{"formula": "ZrPtPd2", "sg": "P4/mmm", "xc": "HSEsol+SOC", "remark": "without LO-TO splitting", "highest optical phonon frequency at Γ [cm^-1]": 204}
{"formula": "ZrV2S4Se2", "sg": "P-3m1", "xc": "rVV10", "net magnetization [Bohr magnetons per atom]": 0.2}
{"formula": "RbAuClF2", "sg": "C2/m", "xc": "HSE03", "computed band gap [eV]": 2.4}
{"formula": "LiRh6Si4", "sg": "P-6m2", "xc": "SOGGA", "computed band gap [eV]": 0.0}
{"formula": "Zr2CO", "sg": "R-3m", "case": "-1% uniaxial strain along [0001]", "xc": "HISS+SOC", "density of electronic states g(E) within roughly 0.2 eV on either side of the Fermi level [states/eV per atom]": 0.213, "average vF [10⁵ m/s]": 7.966, "strain energy Es [meV/atom]": 1.251, "tension-positive uniaxial stress [GPa]": -3.172}
{"formula": "Au3Pd", "sg": "P63/mmc", "case": "on the lattice of Au3Cu", "xc": "AM05", "density of electronic states g(E) within roughly 0.2 eV on either side of the Fermi level [states/eV per atom]": 0.305}
{"formula": "Mg2ZnSSeTe", "sg": "C2", "xc": "DFT (r2SCAN)", "highest phonon frequency at q = 0 for the cell used in the calculation [cm^-1]": 324.7, "formation energy referenced to the Imm2 phases of Mg3SSeTe and Zn3SSeTe [meV/atom]": -2.456}
{"formula": "ScBiO2I2", "sg": "P4mm", "case": "on the lattice of YBiO2I2", "xc": "rVV10", "remark": "without LO-TO splitting", "highest optical phonon frequency at Γ [cm^-1]": 430}
{"formula": "Ge7Sb", "sg": "R3m", "xc": "DFT (r2SCAN)", "remark": "doubtful", "density of electronic states g(E) within roughly 0.4 eV on either side of the Fermi level [states/eV per atom]": 0.582}
{"formula": "TiMoInC", "sg": "P63mc", "xc": "hybrid DFT (HSE06)", "computed band gap [eV]": 0.0}
{"formula": "Tl3AsO4", "sg": "P63", "xc": "DFT (r2SCAN)", "computed direct gap Eg,dir [eV]": 3.081}
{"formula": "MgNiZn", "sg": "Imma", "case": "on the lattice of MgIrZn", "xc": "DFT-PBEsol", "computed band gap [eV]": 0.0}